DFT results

At the MS-PBEl level, CaYCu4 in F-43m, No. 216 shows a volume of 17.1 Å³ per atom.
At the PBEsol level, RuCoCuAl in P4mm shows a volume of 12.1 Å³ per atom.
According to GFN1-xTB (tight binding), Ge3Si2C in P3m1, No. 156 (ε_biax = -1% in the (10-10) plane) has a volume of 19.6 Å³ per atom.
According to PBEsol, Ag5RhPt2 in P3m1, No. 156 has a volume of 15.7 Å³ per atom.